Compound & Symmetry & Theory & Electrons per atom (filled shells, Cu 3d) & Band centre from the valence band top (filled shells, Cu 3d) [eV] & Electrons per atom (filled shells, Al 3p) & Electrons per atom (filled shells, P 3p) & Band centre from the valence band top (filled shells, P 3p) [eV] \\
\hline
AlCuNa$_{2}$P$_{2}$ & Ibam, #72 & r²SCAN & 9.8 & -2.63 & 2.0 & 4.4 & -3.02 \\